TiBa<sub>2</sub>Se<sub>4</sub> (space group P2<sub>1</sub>/m), O<sub>i</sub><sup>×</sup> center, simulation box of 28 atoms by r²SCAN → maximum displacement of a host atom from its unrelaxed position 0.866 Å
Sn<sub>5</sub>ZnMg<sub>2</sub>O<sub>8</sub> (space group Pmm2), In<sub>Mg</sub> center (site 2 of 2), sublattice concentration 1/4 by rVV10 (remark: doubtful: the moment doesn't fit the electron count, so bands are partly filled on this k-mesh) → net spin magnetic moment per cell 0.555 μ_B, highest spin moment of any atom 0.043 μ_B
Pt3AuSb8 (space group R-3) by PBEsol → cell volume per atom 23.0 Å3/atom
Pt<sub>4</sub>Rh (space group I4/m) by SevenNet-l3i5 (machine-learned potential) → cell volume per atom 15.4 Å3/atom
CoBaSi<sub>2</sub> (100) surface (space group Pmmn), slab thickness = 3.9 Å by PBEsol+DMFT → computed bandgap 0.00 eV
AlGa<sub>2</sub>Sc<sub>2</sub> (space group P4/mbm), V<sub>Ga</sub><sup>×</sup> center, simulation box of 30 atoms by r²SCAN → DOS near E<sub>F</sub> (about ±0.4 eV) 0.445 states/eV per atom
Al<sub>2</sub>LaBaGe<sub>2</sub> (11-20) surface (space group P-3m1), slab thickness = 8.6 Å by HSE06 → computed bandgap 0.00 eV
CoLa<sub>3</sub> (001) surface (space group Pnma), slab thickness = 13.0 Å by PBEsol → surface energy per unit area 1.02 J m⁻²
Sb<sub>2</sub>STe<sub>2</sub> (space group R-3m), 2D sheet, 1-layer by HSE06+D3 → effective mass of electrons 0.11 mₑ
Al<sub>3</sub>P<sub>2</sub>As (space group P-4m2), Pb<sub>Al</sub> center (site 4 of 4), sublattice concentration 1/24 by HISS → computed largest E<sub>g</sub> near the Fermi energy 1.319 eV, computed E<sub>LUMO</sub> − E<sub>HOMO</sub> 0.000 eV
Cu7GaAl4 (space group P-1), neutral Cu vacancy (next to 5 Al, 6 Cu and 1 Ga), 24-atom cell by LDA → DOS near E<sub>F</sub> (about ±0.4 eV) 0.236 states/eV per atom
Pt<sub>2</sub>TiSSe<sub>5</sub> (space group P3m1), Sb<sub>S</sub> center, sublattice concentration 1/4 by r²SCAN (remark: doubtful: it includes the strain energy of another functional's geometry) → substitutional energy 0.56 eV
NaH<sub>3</sub>N<sub>2</sub>C<sub>2</sub>O<sub>3</sub> (space group P2<sub>1</sub>/m), P<sub>O</sub> center (site 1 of 3), sublattice concentration 1/12 by LDA (remark: doubtful: it includes the strain energy of another functional's geometry) → substitutional energy 4.44 eV
MgVO3 (space group Cmcm), Mo substituting for V, 1 in 6 by r²SCAN+rVV10 → substitutional energy 3.10 eV
CoVAs (001) surface (space group Pnma), slab thickness = 13.7 Å by LDA (remark: doubtful) → vacuum work function 4.54 eV
cubic V<sub>2</sub>HfO<sub>7</sub> (space group Pa-3), Ir<sub>V</sub> center, sublattice concentration 1/8 by HISS → computed largest E<sub>g</sub> near the Fermi energy 3.069 eV, computed E<sub>LUMO</sub> − E<sub>HOMO</sub> 3.069 eV
MgTiAu4 (space group P4/mmm), (110) surface, 9.6 Å film by r²SCAN+SOC → vacuum work function 4.51 eV
W<sub>7</sub>Ti (space group P4/mmm), O<sub>i</sub><sup>×</sup> center, simulation box of 32 atoms by r²SCAN → maximum displacement of a host atom from its unrelaxed position 0.304 Å
AlIrTh (10-10) surface (space group P-62m), slab thickness = 12.3 Å by PBEsol → DOS near E<sub>F</sub> (about ±0.2 eV) 0.729 states/eV per atom
Bi<sub>2</sub>LiK<sub>2</sub>Rb<sub>3</sub> (space group R-3m) by mBEEF → heat of formation -0.43 eV atom⁻¹
AlNiCo<sub>2</sub> (100) surface (space group I-4m2), slab thickness = 9.1 Å by MACE-MPA-0 (machine-learned potential) → surface energy per unit area 2.23 J m⁻²
InLa<sub>5</sub>Te<sub>4</sub> (space group I4/m), Se<sub>Te</sub> center, sublattice concentration 1/16 by PBEsol → substitutional energy -0.66 eV
Pb<sub>8</sub>S<sub>2</sub>TeSe<sub>5</sub> (space group I4/mmm) by PBEsol → mixing energy relative to Pb<sub>4</sub>STe<sub>3</sub> and Pb<sub>4</sub>SSe<sub>3</sub> in the P4/mmm structure 7.430 meV atom⁻¹
IrB (11-20) surface (space group P-6m2), slab thickness = 13.6 Å by PBEsol → surface energy per unit area 2.54 J m⁻²